Calculated properties

According to DFT-HSE06, tetragonal HfZr4Ag (P4/mmm, no. 123) has a volume of 22.2 Å³/atom.

According to PET-OMat-S (machine-learned potential), orthorhombic GaAlS2 (Pnma, no. 62) has a bulk modulus of 22 GPa.

According to DFT-HSE06, WV4C5 (P-6m2) (on the lattice of WMo4C5) has a magnetic moment of 0.41 μB/atom.

At the r²SCAN+rVV10 level, rhombohedral silicon phosphide (SiP) (R3m, no. 160) shows a formation energy of -0.17 eV/atom. When SiP (Cmc21) is measured, the formation enthalpy is -61.9 kJ/mol (298 K).

According to DFT-r2SCAN, orthorhombic tantalum(V) oxide (Ta2O5) (Pmmn, no. 59) (ε_[010] = +3%, uniaxial) (remark: doubtful: two programs disagree under PBEsol) has a mean distance to the nearest neighbour of 1.939 Å and a shortest distance from O to its first shell of neighbours of 1.919 Å.

At the WC level, tetragonal Ca3AsIBr2 (P4/mmm, no. 123) shows an electron effective mass of 0.35 m_e.

According to PET-MAD-S 1.6 (machine-learned potential), orthorhombic Nb5Ge (Cmmm, no. 65) has a bulk modulus of 150 GPa.

According to DFT-r2SCAN, monoclinic CuAg2C3N3S3 (Cm, no. 8) (+3.6% (001) biaxial strain, out-of-plane dimension fixed) has a lowest optical phonon at the zone centre (negative if imaginary) of 33.78 cm⁻¹, a mean electronic relative permittivity of 3.541 and a long-wavelength refractive index (mean over directions) of 1.882.

At the WC level, tetragonal ZrNi2Si2 (I4/mmm, no. 139) (-1.2% isotropic strain within the (001) plane) shows a density of states within about 0.2 eV of the Fermi level of 0.626 states/eV per atom.

According to DFT-r2SCAN, hexagonal Hf4AuSnN2 (P-6m2, no. 187) has a resistivity at 300 K of 47.2 μΩ cm.

At the Stillinger-Weber (force field) level, rhombohedral Hg2Zn3SSe4 (R3m, no. 160) shows a lowest optical phonon at the zone centre (negative if imaginary) of 30.62 cm⁻¹.

According to r²SCAN+rVV10, rhombohedral H6O2ICl (R3m, no. 160) (-1% isotropic strain within the (0001) plane) has a volume of 13.2 Å³/atom.

At the DFT-HSE06 level, monoclinic Ti2HgI2Br2 (C2/m, no. 12) shows a computed band gap of 0.53 eV.

At the PBE0 level, ilmenite-type zinc metatitanate (R-3, no. 148) shows a computed smallest direct gap of 5.534 eV. As measured, ZnTiO3 (R-3) has a band gap of 3.06 eV.

According to MS0, rhombohedral TaNb3C3 (R3m, no. 160) has a volume of 12.3 Å³/atom.

At the AM05 level, hexagonal PdAlO2 (P6_3/mmc, no. 194) shows a computed band gap of 0.00 eV.

According to DFT-PBEsol, tetragonal CuPN2 (I-42d, no. 122) (remark: doubtful: two programs disagree under PBEsol) has a mean lattice thermal conductivity at 300 K of 16.28 W/(m K), a lattice thermal conductivity across the c axis at 300 K of 15.49 W/(m K) and a mean lattice thermal conductivity at 300 K with a single isotope of each element of 16.35 W/(m K).

According to MACE-MPA-0 (machine-learned potential), CaBi2O6 (P-31m) (-0.5% biaxial strain in the (0001) plane) (remark: without LO-TO splitting) has a highest zone-center phonon of 570 cm-1.

At the DFT-PBEsol level, rhombohedral LuCoF6 (R-3, no. 148) shows a transverse speed of sound in a polycrystal of 2.129 km/s and an elastic Debye temperature of 273.8 K.

According to WC, TiNi2 (Fd-3m) (+1.6% uniaxial strain along [001], other dimensions held) has a density of states within about 0.2 eV of the Fermi level of 1.356 states/eV per atom.

At the DFT-HSE06 level, tetragonal NbMoSi4 (P4/mmm, no. 123) (remark: without LO-TO splitting) shows a highest zone-center phonon of 424 cm-1.

According to DFT-r2SCAN, BeHgS2 (R3m) has a density of 5.787 g/cm³, a mean distance to the nearest neighbour of 2.201 Å, a lattice constant a of 3.750 Å, a lattice constant c of 19.34 Å and a mean distance from the Be site to its 5 nearest neighbours of 2.511 Å.

At the DFT-r2SCAN level, tetragonal MgSc3FeCo (I4/mmm, no. 139) shows a density of 4.264 g/cm³, a mean distance to the nearest neighbour of 2.735 Å, a lattice constant a of 4.431 Å, a lattice constant c of 21.74 Å, a mean distance from Co to its 8 nearest neighbours of 2.687 Å and a mean distance from Fe to its 8 nearest neighbours of 2.688 Å.

At the DFT-r2SCAN level, trigonal MnSeF (P3m1, no. 156) ([11-20]–[1-100] shear strain: +2.25%) shows a density of states within about 0.2 eV of the Fermi level of 0.327 states/eV per atom, a mean Fermi velocity of 3.190 10⁵ m/s, a spin polarisation near the Fermi level of 99.98 % and a largest spin moment on one atom of 3.974 μB.